[PBEsol on HSE06 geometries] 4H-SiC, B on the C site complexed with Cl on the C site, 4H polytype, charge -1, spin 1/2, on the hexagonal site of C and the quasi-cubic site of C, about C1 symmetry, nucleus: Si with 4 C at 1.88 to 1.90 Å and 1 Si at 2.65 Å, 2.65 Å from the atom with the most spin (remark: rough, as it's sensitive to the k-mesh; the isotropic part lacks core polarization): isotropic hyperfine constant a(²⁹Si) = -34.4 MHz, anisotropic ²⁹Si hyperfine constant b (A∥ = a + 2b) = -1.43 MHz
[HSE06] Si, substitutional Pt impurity complexed with Li at an interstitial site, charge 0, spin 1/2, about C1 symmetry, nucleus: Si with 3 Si at 2.35 to 2.38 Å, 1 Pt at 2.36 Å and 1 Li at 2.67 Å, 2.36 Å from the atom with the most spin (remark: the ground state is unsure; the isotropic part lacks core polarization): isotropic hyperfine constant a(²⁹Si) = -104 MHz, anisotropic ²⁹Si hyperfine constant b (A∥ = a + 2b) = -19.9 MHz